First-principles data

Ag₂GaBO₄ [No. 82]; TASK; calculated difference between the minimum direct gap and the fundamental gap with the TASK functional 0.34 eV
Ra₄OF₆ [No. 137]; TASK; calculated difference between the minimum direct gap and the fundamental gap with the TASK functional 0.00 eV
GaAlAsP [No. 160]; TASK; calculated difference between the minimum direct gap and the fundamental gap with the TASK functional 0.12 eV
K₂Ti₄O₉ (potassium titanium oxide) [No. 12]; TASK; calculated difference between the minimum direct gap and the fundamental gap with the TASK functional 0.07 eV
CaWO4 [I41/a]; TASK; calculated difference between the minimum direct gap and the fundamental gap with the TASK functional 0.00 eV
ZnPdPt₂O₆ (zinc palladium platinum oxide) [No. 65]; TASK; calculated difference between the minimum direct gap and the fundamental gap with the TASK functional 0.02 eV
AlSbO₄ [No. 109]; TASK; calculated difference between the minimum direct gap and the fundamental gap with the TASK functional 0.00 eV
LiVO3 [P-1]; TASK; calculated difference between the minimum direct gap and the fundamental gap with the TASK functional 0.02 eV